DFT results

formula; case; theory; remark; result
amorphous SiO2 with a surface OH density of 4.1 nm⁻²; "band of the Si-O stretch of OH bonded to Si (mixed with the bend of OH bonded to Si; the highest in wavenumber of 3 such; one mode per cell) at the reacting site after the step O-SiHCl2* + H2O → O-SiHCl(OH)* + HCl (earlier: SiHCl3 binds at O-H and loses Cl as HCl), in-plane cell area of 1.5 nm²"; DFT (PBEsol); "not checked against measurements; one small patch, and a learned potential made the glass; the product may have lower forms"; infrared intensity (per cell, field normal to the surface) 11 km/mol
Si(100)-(2×1)-H phase with all dimers doubly occupied as H–Si–Si–H; "band of the rock of CH3 bonded to N (mixed with the antisymmetric N-C stretch of CH3 bonded to N; the 3rd highest in wavenumber of 3 such; 2 modes per cell) at the reacting site after the step Si-H* + Mo(NtBu)2(NMe2)2 → Si-Mo(NtBu)2(NMe2)* + HNMe2, in-plane cell area of 1.2 nm²"; DFT (PBEsol); "not checked against measurements; the product may have lower forms"; infrared intensity (per cell, field normal to the surface) 0.0 km/mol
β-Si3N4(10-10) functionalized with NH2 at 4.5/nm² and NH at 4.5/nm²; "band of the wag of NH2 bonded to Si (mixed with the motion of the slab's own bonds; 6 modes per cell) at the reacting site before the step N-H* + HfCl4 → N-HfCl3* + HCl, in-plane cell area of 1.3 nm²"; DFT (PBEsol); "not checked against measurements; less sure, as it couples to atoms that were held; rough, from few k-points"; infrared intensity (per cell, summed over both in-plane directions) 2400 km/mol
hydroxylated α-Al2O3(0001), with 15.3 bridging OH per nm²; "band of the torsion of CH3 bonded to Si (mixed with the skeletal bend at OH bonded to two Al; skeletal bend at Al bonded to six O; 4 modes per cell) at the reacting site before the step O-SiMe3* + AlMe3 → O-AlMe2* + SiMe4 (earlier: SiMe3(NMe2) binds at O-H and loses NMe2 as HNMe2), 1.4 nm² cell"; r2SCAN+rVV10; "not checked against measurements; less sure, as it couples to atoms that were held"; infrared intensity (per cell, field normal to the surface) 12 km/mol